Computed values

According to DD-PBE0 on HSE06 geometries, As on Ga's site next to O on As's site in zinc-blende GaAs (space group F-43m) (charge 0, spin 1/2, about C3v symmetry, nucleus: As with 3 As at 2.49 Å, part of the defect and with the most spin) (remark: this charge is never the stable one; the cell is far too small for this state) has a quadrupole coupling eQVzz/h of ⁷⁵As of -124 MHz and a net spin on the atom (in its Voronoi cell) of 0.065 electrons.